Simulation summary

At the HSE06 ΔSCF on r2SCAN geometries level, an In atom (neighbours O at 2.14, 2.16, 2.18, 2.18, 2.21 and 2.37 Å; nearest metal Ga at 2.97 Å; 3.99 Å from the defect) at an O vacancy (charge +2; the missing O was bonded to 3 Ga; nearest metals Ga at 1.4 Å, Ga at 2.2 Å, Ga at 2.4 Å, Ga at 3.4 Å and Ga at 3.5 Å) in amorphous InGaO_x (In/Ga = 1/5) (remark: not checked against measurements; a learned potential made the glass; the structure isn't a minimum in HSE06; includes a lasting rearrangement of the glass; without the cell's charged background, about 0.2 eV higher per unit of positive charge) shows a core-level In 3d binding-energy shift (relative to its element's mean in the defect-free film) of 0.12 eV.
At the HISS level, O_i in a-In-Ga-Zn-O (In:Ga:Zn = 1:4:1) (averaged over sites) (remark: a learned potential made the glass; not checked against measurements; it may sooner change its charge at some sites; a lower hop is often missed) shows a lowest single-hop barrier (charge -2, the spare oxide ion moves on) of 0.99 eV.
According to rev-vdW-DF2, H-adatom-decorated Ni_Mo in isolated 1L 2H-MoS$_2$ has a most stable charge with Fermi level in mid gap of 0.00 e.
At the RPBE-D3//r2SCAN+rVV10 level, NH$_2$ on a free-standing MoSe$_2$ monolayer (associative (non-dissociative) adsorption at 0.66 nm⁻²) (remark: not checked against measurements) shows an adsorption energy (negative if bound) of -0.24 eV.
According to RPBE at r2SCAN's lattice, the ($\mathrm{Sr_{La}}$ + $\mathrm{Si_{La}}$) complex in hexagonal La$_2$O$_3$ (charge 0, C1 but nearly Cs symmetry, local vibrational mode: the 3rd highest of 4, mainly a stretch of O-Si) (remark: its lab check passed, but had no case like this) has a harmonic wavenumber of 781 cm-1.
According to PBEsol ΔSCF on r2SCAN+rVV10 geometries, a surface O atom (bonded to Cu, and to C and Al of the adsorbate; 1.1 Å above the adsorbate-free surface's top heavy atom) beside reacted AlMe2Cl (split into CH3AlCl (on Cu and O) and CH3O (with O from the slab, with no bond to the surface)) on clean (111) surface of Cu$_2$O (surface concentration Γ = 0.81 nm⁻²) (remark: its lab check passed, but had no case like this; another termination may be more stable; the surface is metastable, as it has a lower form; other products may be lower) has a core-level O 1s binding energy (from the vacuum level of the adsorbate-free surface, calibrated to one measured line) of 537.61 eV and a core-level O 1s binding-energy shift (relative to the substrate's own line) of 1.61 eV.
According to HISS, a substitutional fluorine impurity (F_O) in amorphous In-Ga-Zn-O of composition In:Ga:Zn = 2:1:1 (O site, pre-defect nearest-neighbor distances 1.86 Å (Ga), 1.88 Å (Ga), 2.10 Å (Zn), 2.14 Å (In)) (remark: a learned potential made the glass; not checked against measurements; one site in one model; includes a lasting rearrangement of the glass) has a Fermi level, counted upwards from the conduction band minimum, at which the ion takes two electrons and parts into a neutral O vacancy and a distant ion (charge +1) of 0.39 eV.
At the r2SCAN+rVV10 level, a surface O atom (bonded to H and 2 Hf; donating an H bond to I; 0.1 Å above the adsorbate-free surface's top heavy atom) beside reacted HI (split into I (on Hf) and H (on O)) on HfO$_2$($\bar{1}$11) (monoclinic, clean surface) (surface concentration Γ = 0.76 nm⁻²) (remark: other products may be lower) shows a bond length O-H of 0.97 Å, a shortest bond length O-Hf of 2.14 Å, a longest bond length O-Hf of 2.17 Å and a hydrogen-bond length from H to its acceptor (donated to I) of 2.92 Å.
At the LAK on r2SCAN geometries level, an O atom (bonded to 3 Ga at 1.86 to 1.89 Å) in amorphous In-Ga-Zn-O (In:Ga:Zn = 1:3:6) (melt-quench model no. 7, without defects) (remark: such values missed their lab check; a learned potential made the glass) shows a quadrupole coupling C_Q of ¹⁷O of 5.15 MHz.
At the r2SCAN level, the recoil ejection of SiO from the surface of H-terminated Si$_{0.5}$Ge$_{0.5}$(100)-(2×1), one H per dimer atom, with added O at 3.3 nm⁻² (outward normal recoil on the SiO moiety as a whole, bridging ligands shared with neighbours included, surface coordination 3 Si-Ge/1 O-Si, Si 3.54 Å down from the highest atom, 1.22 nm² surface cell, 0 K) (remark: on a coarse k-mesh that may miss the band edges) shows a computed band gap of the slab (before the kick) of 1.84 eV.
According to r2SCAN, lithium impurity at the CSL Σ3 (111)[1$\bar{1}$0] symmetric tilt boundary in face-centred cubic copper (areal solute density 1/0.66 nm⁻²) (remark: this method missed its lab check) has a segregation energy from a substitutional site in bulk Cu (negative if bound) (most stable site) of -0.01 eV.
At the PBEsol ΔSCF on r2SCAN geometries level, an O atom (bonded to 3 Al at 1.87 to 1.93 Å and 1 Ti at 2.20 Å; bonded to the added Al; 2.1 Å into the amorphous Al2O3 from the electrode's outer plane) at Al on N's site (2.1 Å into the amorphous Al2O3 from the electrode's outer plane) in a stack of amorphous Al$_2$O$_3$ sandwiched between TiN(001) electrodes with 5.2 additional O atoms/nm² (remark: atoms' shifts narrowly missed their lab check; one small model of the interface; the stack has a lower, rebuilt form; includes a wider rearrangement of the stack; atoms move off their sites) shows a core-level O 1s binding-energy shift (relative to the same atom without the defect) of 2.21 eV, an initial-state part of the O 1s shift (relative to the same atom without the defect) of 2.63 eV and a final-state (screening) part of the O 1s shift (relative to the same atom without the defect) of -0.42 eV.
At the ωB97X-D3(BJ) level, the gas-phase reaction Ru(dmpd)2 + Si(OH)(NH2)3 → Ru(OSi(NH2)3)(dmpd) + Hdmpd (second reactant: a molecular model of a silanol on nitride; surface modeled: silicon nitride; Hdmpd: 2,4-dimethyl-1,3-pentadiene, dmpd: 2,4-dimethylpentadienyl) (remark: the new group bends back onto the metal, which a surface may not allow) shows a reaction entropy at 298 K and 1 bar of 47.9 J/(mol K) and a zero-point contribution to the reaction enthalpy of -3.1 kJ/mol.
According to ωB97X-D3(BJ), the pre-reaction complex for the gas-phase abstraction reaction Al(C$_2$H$_5$)$_3$ + F → Al(C$_2$H$_4$)(C$_2$H$_5$)$_2$ + HF (S = 1/2) has an entropy at 298 K and 1 bar relative to the separated reactants of -107.5 J/(mol K), a Al-F distance (additional bond between the two reactants) of 1.68 Å, a Al-F Mayer bond order (additional bond between the two reactants) of 1.02, a total Hirshfeld charge on the first reactant's atoms of 0.33 e and a net spin population on the first reactant's atoms of 0.98.
According to PBEsol (partly with r2SCAN force constants) + T-matrix and Boltzmann transport, a $\mathrm{As_{N}}$ center in wurtzite InN (charge state 0, defect concentration 1×10²⁰ cm⁻³, orientational average) (remark: the same calculation in r2SCAN missed its lab check; the host's gap nearly or wholly closes in this functional) has a reduction of the lattice thermal conductivity at 300 K of 53 % and an added thermal resistivity at 300 K of 9.9 m K/kW.
According to RPBE//rev-vdW-DF2, the reaction Ir(MeCp)(chd)(g) + 41/3 O2(g) → Ir(s) + 12 CO2(g) + 25/6 H2(g) + 10/3 H2O(g) (chd: 1,3-cyclohexadiene) (remark: this method missed its lab check, putting depositions too far uphill) has an electronic reaction energy of -55.32 eV, a reaction free energy with each gas at 1 bar (200 °C) of -58.37 eV, a reaction free energy with each gas at 1 bar (300 °C) of -58.93 eV and a reaction free energy with each gas at 1 bar (400 °C) of -59.50 eV.
According to harmonic transition-state theory on optB88-vdW//rev-vdW-DF2, the reaction MoOCl3* → MoCl3* + O* on Mo(110) precovered with 3.6 C2H5 per nm² (1.12 nm² cell) (remark: the same calculation in rev-vdW-DF2 missed its lab check on clean surfaces' barriers; it may split as it lands; the layer rearranges into a higher form than its reference, and a lower one may exist; only an estimate, as no saddle converged; may be too fast, as any rise to the separated fragments isn't counted) has a log10 of the forward rate constant in s⁻¹ (200 °C) of 9.1, a log10 of the forward rate constant in s⁻¹ (300 °C) of 9.7 and a log10 of the forward rate constant in s⁻¹ (400 °C) of 10.1.
According to ωB97X-D3(BJ), gaseous FeCpEt(CO)2⁺ (doublet, cation of: dicarbonyl(cyclopentadienyl)(ethyl)iron) has a Hirshfeld spin population on the cyclopentadienyl ligand of -0.01, a Hirshfeld spin population on the ethyl ligand of 0.06, a lowest Hirshfeld spin population on one carbonyl ligand of -0.03 and a highest Hirshfeld spin population on one carbonyl ligand of 0.02.
At the r2SCAN level, Ag on N's site in Nb4N3 (space group I4/mmm) (the lowest of the inequivalent sites, rich limits set by the pure elements or spontaneous vacancies, ignoring other compounds) (remark: not checked against measurements) shows a solution energy (Nb-rich, Ag from bulk Ag) of 6.13 eV and a solution energy (N-rich, Ag from bulk Ag) of 8.30 eV.
According to dielectric-dependent range-separated hybrid r2SCAN, Al-for-Se substitution in a freestanding monolayer of InSe (remark: the defect holds the carrier little better than the perfect sheet does; the same atoms are lower as another defect; such values missed their lab check) has a transition level above valence band (+2/+1) of 0.24 eV, a transition level below conduction band (+2/+1) of 2.94 eV and a transition level relative to the vacuum level (+2/+1) of -6.71 eV.
At the LAK ΔSCF on r2SCAN geometries level, an In atom (with a share of the trapped electrons; neighbours O at 2.11, 2.16, 2.24 and 2.26 Å; nearest metal In at 2.98 Å; 3.97 Å from the defect) at interstitial H (charge -1; as a hydroxyl; nearest metals Zn at 2.7 Å, In at 2.7 Å, Zn at 2.8 Å, Zn at 3.1 Å and Zn at 3.1 Å) in amorphous In-Zn oxide (In:Zn = 1:2) (remark: not checked against measurements; a learned potential made the glass; it may ionize in a larger cell; metals trap two of the electrons, and in HSE06 such forms are almost never as stable as charge +1; includes a lasting rearrangement of the glass; without the cell's charged background, about 0.2 eV higher per unit of positive charge) shows a core-level In 3d binding-energy shift (relative to its element's mean in the defect-free film) of -0.47 eV.
At the TASK on r2SCAN+rVV10 geometries level, an MFM capacitor at V = 0 (film: Pca21 ZrO$_2$ (111), both electrodes: Ru (0001)) (6 cation planes thick, hcp Ru strained to fit the film, abrupt single-domain model, polarization counted from cubic fluorite, with 1 O removed for each outermost cation at its top interface, at the top electrode) (remark: the same calculation in r2SCAN+rVV10 missed its lab check; includes any change in the interface's bonding) shows a change in the electron barrier on polarization switching (pointing away from the electrode minus toward it) of 0.30 eV.
At the r2SCAN level, Sn dissolved in Al$_2$Pt (space group Fm$\bar{3}$m, No. 225) (chemical-potential range limited by precipitation of the pure elements or by vacancies forming spontaneously, without other compounds as competing phases) (remark: this method missed its lab check) shows an equilibrium activation energy of diffusion by Al vacancies, from its most stable site (Pt-rich) of 1.90 eV and an equilibrium activation energy of diffusion by Al vacancies, from its most stable site (Al-rich) of 4.18 eV.
According to LC-ωPBE-D3(BJ)/SMD//B3LYP-D4, the aqueous cleavage of the Si-O bond of Si(OH)2F-OH by F⁻ with NH4⁺ (3 further explicit waters, etchant at 1 mol/L, its parts already together, associative path) (remark: this method missed its lab check; in ωB97M-V/SMD it lies below a neighboring minimum, so is no barrier from that side) has a Gibbs energy of the second transition state relative to the separated reactants (2 H transfers, 25 °C) of 40.2 kJ/mol.
At the rev-vdW-DF2 level, one Ca atom on a free-standing trigonal-prismatic (1H) NbS$_2$ monolayer missing one S atom from its upper face (deposited from above, final relaxed position) shows a Bader charge of Ca of 1.46 e, a Hirshfeld moment of Ca of 0.00 μB, a net spin moment of 0.0 μB and a shortest Ca-S distance of 2.58 Å.
According to rev-vdW-DF2, Ni(iPr-dad)2 adsorbed on Ni/Si-terminated NiSi(111) precovered with 1.3 N(CH3)2 per nm² (1.54 nm² cell, iPr-dad: 1,4-diisopropyl-1,4-diazabutadiene) has a net Bader charge on the adsorbate of -0.11 e, a work function change on adsorption of -1.03 eV and a highest harmonic wavenumber of the adsorbate of 3093 cm-1.
According to r2SCAN on HSE06 geometries, the ($\mathrm{P_{Si}}$ + $\mathrm{N_{O}}$) complex in zircon-type HfO$_4$Si (charge -1, spin 1/2, about C1 symmetry, nucleus: P with 3 O at 1.55 to 1.58 Å and 1 N at 1.56 Å, part of the defect, 3.65 Å from the atom with the most spin) (remark: this charge is never the stable one; the isotropic part lacks core polarization) has an isotropic ³¹P hyperfine coupling a of 8.65 MHz and an axial ³¹P hyperfine coupling b (A∥ = a + 2b) of 4.72 MHz.
At the RPBE on rescaled r2SCAN geometries (VASP) level, interstitial B at the coherent twin boundary on (111) in Ag (space group Fm-3m) (relative to its lowest site in the bulk) (remark: not checked against measurements) shows a site energy (1.2 Å from the fault's middle, beside 6 Ag) of -0.043 eV.
According to PBEsol, diffusion of the pair of substitutional Sb and a vacancy on Si sites along the Σ11 (113)[1-10] symmetric tilt grain boundary in fluorite CoSi2 (remark: not checked against measurements; a lower path may exist) has a migration barrier (along [1-10]) of 2.58 eV, a migration barrier (along [33-2]) of 2.70 eV, a migration barrier in the easiest direction minus the bulk's of 0.95 eV and a migration barrier in the easiest direction minus the bulk's, plus the segregation energy of -1.50 eV.
According to r2SCAN+rVV10//rev-vdW-DF2, the splitting of surface-bound AlH(CH$_3$)$_2$ into surface-bound Al(CH$_3$)$_2$ and H on the Al/Ir-terminated (110) face of IrAl already carrying 2.9 CH$_2$CHCH$_2$ adsorbates per square nanometer (slab area 1.02 × 10⁻¹⁴ cm² per cell) (remark: this method puts whole depositions too far uphill) has a reaction energy (each species adsorbed separately) of -0.07 eV.
According to r2SCAN on HSE06 geometries, a $\mathrm{Ta_{Al}}$ center in wurtzite AlN (space group P6$_3$mc, No. 186) (charge +1, spin 1/2, about Cs symmetry, nucleus: N with 3 Al at 1.91 Å and 1 Ta at 2.08 Å, 2.08 Å from the atom with the most spin) (remark: in a test radical the isotropic part was over 25% off the all-electron value) has an isotropic ¹⁴N hyperfine coupling a of -0.37 MHz and an axial ¹⁴N hyperfine coupling b (A∥ = a + 2b) of 2.24 MHz.
At the r2SCAN ΔSCF on r2SCAN+rVV10 geometries level, an Al atom (in CH3Al; bonded to C, and to 3 Co of the surface) of reacted AlHMe2 (split into CH3Al (on Co), H (on Co) and CH3 (on Co)) on Co(0001) (clean surface) (surface concentration Γ = 1.19 nm⁻²) (remark: not checked against measurements; other products may be lower) shows a core-level Al 2p3/2 binding-energy shift (relative to Al bonded to H and 2 C in gaseous AlHMe2, after adding the adsorbate-free surface's work function) of -2.29 eV, an initial-state part of the Al 2p3/2 shift (relative to Al bonded to H and 2 C in gaseous AlHMe2, after adding the adsorbate-free surface's work function) of 1.40 eV and a final-state (screening) part of the Al 2p3/2 shift (relative to Al bonded to H and 2 C in gaseous AlHMe2, after adding the adsorbate-free surface's work function) of -3.69 eV.